Calculated properties

r²SCAN run on Cl6 Pt1 Sr1 (R-3m) finished: theoretical Eg = 1.85 eV
r2SCAN+rVV10 run on ZrB12 (Fm-3m), +2.4% biaxial strain in the (111) plane finished: theoretical Eg = 0.00 eV [observed: unstrained ZrB12 (Fm-3m): band gap = 0 eV (a metal, no gap)]
HISS run on Ag2 S3 (R-3m), at 7.5 GPa finished: theoretical Eg = 0.00 eV
LDA run on Ce1 N1 (Fm-3m), +0.5% biaxial strain in the (111) plane finished: theoretical Eg = 0.00 eV [observed: unstrained Ce1 N1 (Fm-3m): band gap = 0 eV (a metal, no gap)]
HSE run on S2 Se3 Te3 W4 (Pm) finished: theoretical Eg = 1.18 eV
GGA-PBEsol run on Al3 N2 P2 Sb1 (P3m1) finished: theoretical Eg = 0.00 eV
ωB97X run on Ge1 Hf1 N2 O1 (Cc) finished: theoretical Eg = 9.25 eV
LDA run on S1 Se5 V1 Zr2 (P3m1) finished: theoretical Eg = 0.00 eV